Within PBE+D3(BJ), the neutral V(Bi) defect (next to 3 Se and 3 Te) in Bi2Te2Se [R3m, no. 160] (35-atom supercell, elemental reference states) (remark: doubtful) is found to have a formation energy E_f of 2.71 eV.

The neutral V(B) defect in AlB2-type manganese diboride (in the boron-rich limit, using a cell of 24 atoms) was studied in GGA-PBE, where its formation energy E_f equals 0.74 eV.

A neutral Ni vacancy in half-Heusler ScNiSb [F-43m] (24-atom cell, from the pure elements) was studied in SevenNet-l3i5 (machine-learned potential), where its formation energy E_f equals 1.19 eV.

Within GGA-PBEsol, the neutral F(i) defect in rutile-type cobaltous fluoride (in the cobalt-rich limit, using a cell of 24 atoms) (remark: doubtful) is found to have a formation energy E_f of 1.40 eV.

The neutral V(Al) defect (site 2 of 2) in hexagonal Laves phase zirconium dialuminide (in the aluminum-rich limit, using a cell of 36 atoms) was studied in PET-OMat-S (machine-learned potential), where its formation energy E_f equals 1.77 eV.

Within DFT-LDA, the neutral Bi(Pb) defect in PbBi2Te4 [R3m, no. 160] (28-atom supercell, elemental reference states) (remark: doubtful: it includes the strain energy of another functional's geometry) is found to have a formation energy E_f of 0.52 eV.

The neutral H(i) defect in Ti2CSn MAX phase (32-atom supercell, elemental reference states) was studied in DFT-LDA (remark: doubtful: it includes the strain energy of another functional's geometry), where its formation energy E_f equals 0.34 eV.

Within PET-OMat-S (machine-learned potential), the neutral V(Zn) defect in Na2MnZnSb2 [P-4m2, no. 115] (24-atom supercell, elemental reference states) is found to have a formation energy E_f of 0.69 eV.

Within PET-OMAD-S (machine-learned potential), the neutral V(Te) defect (site 6 of 6) in SnGe2Sb6S3Te9 [Cm, no. 8] (42-atom supercell, elemental reference states) (remark: doubtful: it includes the strain energy of another functional's geometry) is found to have a formation energy E_f of 1.71 eV.

Within PBE+D3(BJ), the neutral V(Se) defect (site 4 of 4) in MoSSe [P3m1, no. 156] (36-atom supercell, elemental reference states) is found to have a formation energy E_f of 2.84 eV.

Within GGA-PBE, the neutral V(Zn) defect (14-fold site) in Ta4Zn5 [I4/mmm, no. 139] (in the tantalum-rich limit, using a cell of 27 atoms) is found to have a formation energy E_f of 1.75 eV.

Within PET-MAD-S 1.6 (machine-learned potential), a neutral Ga vacancy in HfAgGa2 [P4/mmm] (32-atom cell, from the pure elements) is found to have a formation energy E_f of 1.58 eV.

Within r²SCAN, the neutral V(Pd) defect (site 2 of 2) in PtPd3Ni2Si3 [Amm2, no. 38] (36-atom supercell, elemental reference states) (remark: doubtful: it includes the strain energy of another functional's geometry) is found to have a formation energy E_f of 1.60 eV.

Within MACE-MPA-0 (machine-learned potential), the neutral V(O) defect (next to 4 La) in pyrochlore lanthanum stannate (44-atom supercell, elemental reference states) is found to have a formation energy E_f of 6.62 eV.

The neutral V(C) defect (site 1 of 2) in TaNb2C3 [Immm, no. 71] (30-atom supercell, elemental reference states) was studied in PET-OMat-S (machine-learned potential), where its formation energy E_f equals 0.04 eV.

The neutral V(Al) defect in ordered In0.5Al0.5N [R3m, no. 160] (28-atom supercell, elemental reference states) was studied in PET-OMat-S (machine-learned potential), where its formation energy E_f equals 8.32 eV.